Q: What does HSE06 give for Ti4Ni2P3 (010) (space group #38) (10.7 Å film) (remark: doubtful: the smearing may have much effect on the result)?
A: The work function is 3.53 eV.

Task: estimate the SevenNet-0 (machine-learned potential) result for a tellurium-on-antimony substitution (Te_{Sb}) in CdSbP (space group #5) (1 in 8).
Answer: substitution energy -0.19 eV

Task: estimate the GGA-PBEsol result for Cs2BaI4 (100) (space group #12) (13.4 Å film).
Answer: surface energy 0.08 J/m²

Task: estimate the r2SCAN+D3(BJ) result for a nanosheet of SnZnTe2 (space group #186) (1 layer).
Answer: cleavage energy 0.30 J/m²

Q: What does LDA give for a neutral In-on-Y antisite in Y2Zn2In (space group P4/mbm) (30-atom cell)?
A: The density of states within about 0.4 eV of the Fermi level is 0.712 states/eV per atom.

Q: What does r²SCAN give for YRu2BP (space group #63)?
A: The density is 7.379 g/cm³, the mean distance to the nearest neighbour is 2.170 Å, the lattice constant a is 3.863 Å, the lattice constant b is 10.98 Å, the lattice constant c is 7.063 Å and the mean distance from B to its 2 nearest neighbours is 1.919 Å.

Task: estimate the r2SCAN+rVV10 result for a scandium-on-calcium substitution (Sc_{Ca}) (site 1 of 2) in Ca3MnN4 (space group #31) (1 in 12) (remark: doubtful: it includes the strain energy of another functional's geometry).
Answer: substitution energy -1.60 eV

Q: What does GGA-PBEsol give for AgSn (space group P63/mmc)?
A: The calculated band gap is 0.00 eV.

Task: estimate the r²SCAN result for a manganese-on-cobalt substitution (Mn_{Co}) in Fe2Co (space group #139) (1 in 9) (remark: doubtful).
Answer: net spin moment of the cell 66.43 μB

Q: What does PET-OMAD-S (machine-learned potential) give for Re substituting for Si in C40 CrSi2 (space group P6222) (1 in 18)?
A: The substitution energy is 2.37 eV.

Q: What does PET-OMat-S (machine-learned potential) give for V4CoNi4 (space group I4/mmm)?
A: The formation energy is -0.14 eV per atom.

Experimentally, undoped BaTiO3 (perovskite, P4mm) has a band gap of 3.3 eV (approximate).
Task: estimate the GW (G0W0 from r2SCAN) result for a selenium-on-titanium substitution (Se_{Ti}) in orthorhombic perovskite BaTiO3 (1 in 6) (remark: doubtful: the cells may differ in a second way, such as a distortion that only some of them made, so their differences needn't come from the stated change).
Answer: calculated widest gap near the Fermi level 4.227 eV and calculated gap between filled and empty levels 4.227 eV

Q: What does HSE06 give for Li4NpO5 (space group I4/m)?
A: The calculated gap between filled and empty levels is 3.884 eV and the largest spin moment on one atom is 0.974 μB.

Q: What does r²SCAN give for a neutral zirconium-on-hafnium antisite (Zr_{Hf}) in ordered Hf0.25Zr0.25Ti0.5Si2 (space group #25) (48-atom cell)?
A: The density of states within about 0.4 eV of the Fermi level is 0.255 states/eV per atom.

Q: What does r²SCAN give for the (100) surface of TaNb2Ge2 (space group P4/mbm) (3.4 Å film)?
A: The surface energy is 2.42 J/m².

Q: What does rVV10 give for Cu2MoBr6 (space group #148) (remark: without LO-TO splitting)?
A: The highest zone-center phonon frequency is 214 cm⁻¹.

Task: estimate the r²SCAN result for a silver-on-platinum substitution (Ag_{Pt}) in FePt2Ni9 (space group #123) (1 in 8).
Answer: substitution energy 1.20 eV

Task: estimate the LDA result for a neutral As-on-Al antisite (site 2 of 5) in Al5NAs4 (space group Cm) (50-atom cell, from the pure elements) (remark: doubtful: it includes the strain energy of another functional's geometry).
Answer: formation energy 2.30 eV

Task: estimate the PBEsol+U result for a germanium-on-aluminum substitution (Ge_{Al}) in AlVO4 (space group #216) (1 in 8).
Answer: calculated widest gap near the Fermi level 3.246 eV and calculated gap between filled and empty levels 0.000 eV

Q: What does HSE06 give for a neutral platinum-site vacancy (V_{Pt}) in Rh2Pt (space group #62) (24-atom cell)?
A: The density of states within about 0.4 eV of the Fermi level is 1.056 states/eV per atom.

Q: What does BEEF-vdW give for a neutral tantalum-on-niobium antisite (Ta_{Nb}) in TiTaNb (space group #156) (27-atom cell, from the pure elements) (remark: doubtful: it includes the strain energy of another functional's geometry)?
A: The formation energy is 0.07 eV.

Q: What does PET-MAD-S 1.6+D3(BJ) (machine-learned potential) give for Ag2TeCl6 (space group #148)?
A: The volume is 25.2 Å³ per atom.

Task: estimate the MACE-MPA-0 (machine-learned potential) result for Zr2Ta2Rh (space group I4/mmm).
Answer: formation energy -0.33 eV per atom

Q: What does SevenNet-l3i5 (machine-learned potential) give for ordered Sn0.25Ge0.75Se0.75Te0.25 (space group #160)?
A: The volume is 26.2 Å³ per atom.

Task: estimate the GGA-PBEsol result for TaV2N (010) (space group #12) (4.4 Å film).
Answer: surface energy 2.56 J/m²

Task: estimate the LDA result for a gallium-on-aluminum substitution (Ga_{Al}) (site 6 of 7) in MoAl4 (space group #8) (1 in 24) (remark: doubtful: it includes the strain energy of another functional's geometry).
Answer: substitution energy 0.01 eV

Task: estimate the r²SCAN result for ordered Hf0.5Zr0.5As0.5P0.5 (11-20) (space group #160) (7.3 Å film).
Answer: surface energy 1.81 J/m²

Q: What does GGA-PBEsol give for Sc2Cu2Sn (100) (space group #127) (3.5 Å film)?
A: The work function is 3.67 eV.

Task: estimate the PBEsol+DMFT result for a neutral zirconium-site vacancy (V_{Zr}) in Zr4Ru (space group #87) (25-atom cell).
Answer: largest lasting moment of a d shell in the paramagnet 0.090 μB and largest instantaneous moment of a d shell 1.490 μB

Q: What does GGA-PBEsol give for N substituting for O in BeO (space group F-43m) (1 in 27)?
A: The net spin moment of the cell is 1 μB and the largest spin moment on one atom is 0.444 μB.

Task: estimate the HSE06 result for a neutral cobalt-site vacancy (V_{Co}) (site 1 of 3) in La2Co3NiSi4 (space group #115) (30-atom cell).
Answer: density of states within about 0.4 eV of the Fermi level 0.366 states/eV per atom, spin polarisation near the Fermi level 11.73 %, net spin moment of the cell 12.53 μB and largest spin moment on one atom 1.709 μB

Task: estimate the BEEF-vdW result for YGaSe2 (11-20) (space group #166) (4.0 Å film).
Answer: electron affinity 3.52 eV